Calculated properties

| Compound | System | Functional | Remark | Result |
|---|---|---|---|---|
| OH-terminated α-cristobalite SiO₂(101) with 4.9 single Si-OH groups per nm² | band of the bend of OH bonded to Hf and Si (one mode per cell) at the reacting site before the step O-HfCl3* + H2O → O-HfCl2(OH)* + HCl (earlier: HfCl4 binds at O-H and loses Cl as HCl), computational cell 1.6 nm² in area | r2SCAN+rVV10 | not checked against measurements | infrared intensity per cell for polarization perpendicular to the surface 130 km/mol |
| Si(001)-(2×1) surface terminated with hydrogen except at the reaction site | band of the symmetric As-H stretch of AsH2 bonded to Ge (one mode per cell) at the reacting site after the step AsH3(g) → AsH2* + H* (at the two atoms of one dimer (bare Ge and bare Ge)), computational cell 2.4 nm² in area | PBEsol | not checked against measurements; the product may have lower forms; rough, from few k-points | IR band intensity per simulation cell (sum over both field directions parallel to the surface) 49 km/mol |